P41212 SiO2(101) on P-6m2 WC(11-20) by r²SCAN+rVV10 (remark: an idealized interface; this method failed its lab check) -> inverse interface capacitance (electronic response only) 0.1 m²/F, clamped-ion EOT penalty 0.0 angstrom
RuAl(111) on a HfSe₂(0001) substrate by r²SCAN+rVV10 (remark: this method failed a lab check: work of separation) -> interface separation energy 1.35 J/m²
Bi₂Sn₂O₇(110) with a Gd₂Ti₂O₇(110) overlayer by r²SCAN+rVV10 with HSE06 band edges (remark: 4f levels left out) -> valence band offset ΔE_v (positive if lower in Bi₂Sn₂O₇) -0.44 eV
TlCl(110) on a rhombohedral Ga₂O₃(011̄2) substrate by r²SCAN+rVV10 -> interface separation energy 0.61 J/m², closest atomic contact across the interface 2.40 angstrom, potential step due to the interface dipole -0.55 eV
LaPd₅/Ge(111) by DFT (r2SCAN) -> interfacial energy -0.74 J/m²
P6/mmm TaB2(10-11) on I4/mmm Ba3In2O6(001) by r²SCAN+rVV10 (remark: this method failed a lab check: work of separation) -> interface separation energy 1.11 J/m²
SrCaGe(100) on a MgTe(101̄0) substrate by r²SCAN+rVV10 -> interface separation energy 0.84 J/m², closest atomic contact across the interface 2.63 angstrom, potential step due to the interface dipole -1.94 eV
CuZn(110) on Al-ended V2AlC(0001) (211 MAX structure) by r²SCAN+rVV10 -> work of interfacial separation per unit area 2.80 J/m², W_adh (upper limit 2 × metal surface energy) 2.80 J/m², contact angle 43 deg, metal–substrate distance 2.17 angstrom
Fm-3m Pt(111) on P312 SrGeTeO6(0001) by r²SCAN+rVV10 with HSE06 band edges (remark: this method failed a lab check: a barrier's change between two metals on one substrate) -> n-SBH 4.10 eV, p-SBH 1.15 eV
I4/mcm Ba3TiS5(001) on Fd-3m Si(100) by r²SCAN+rVV10 with HSE06 band edges -> valence band offset ΔE_v (positive if lower in Si) -0.38 eV, conduction band offset ΔE_c (positive if lower in Si) 0.71 eV
cubic GeTe(100) on a NaCl(100) substrate by r²SCAN+rVV10 -> interface separation energy 0.23 J/m², closest atomic contact across the interface 3.42 angstrom, potential step due to the interface dipole 0.17 eV
CuAlSe₂(110) with a CuInS₂(110) overlayer, fit 2 by hybrid DFT (HSE06) (remark: this method missed its lab check) -> conduction band offset ΔE_c (positive if lower in CuAlSe₂) -1.18 eV
Cr₅B₃(101) on a Pt(100) substrate by r²SCAN+rVV10 -> interface separation energy 5.66 J/m², closest atomic contact across the interface 2.03 angstrom, work function of Cr₅B₃ minus that of Pt -1.30 eV
P4/nmm ThOSe(001) on P42/ncm AuBr(001) by r²SCAN+rVV10 -> interface separation energy 0.33 J/m², closest atomic contact across the interface 3.61 angstrom, potential step due to the interface dipole 0.94 eV
Lu(0001) on a Dy₂O₃(110) substrate by r²SCAN+rVV10 (remark: this method failed a lab check: work of separation) -> interface separation energy 2.02 J/m²
FeNi₃(100) on top of trigonal GeO₂(101̄1) by r²SCAN+rVV10 with HSE06 band edges (remark: this method failed a lab check: a barrier's change between two metals on one substrate) -> n-SBH 1.18 eV, p-SBH 4.26 eV